[PET-OMAD-S (machine-learned potential)] Ti2BiLiO6 (R3), +1.5% biaxial strain in the (0001) plane: cell volume per atom = 12 A^3/atom